First-principles data

low-density a-InGaZnO4 (ρ = 5.53 g/cm³), Zn atom (bonded to 5 O; 3.61 Å from the defect) at interstitial H (charge +1; as a hydroxyl; nearest metals Zn at 2.4 Å, In at 2.6 Å, In at 2.7 Å, Ga at 2.9 Å and In at 3.4 Å)
functional: LAK on r2SCAN geometries
remark: such values missed their lab check; a learned potential made the glass; includes a lasting rearrangement of the glass
C_Q(⁶⁷Zn): -5.9 MHz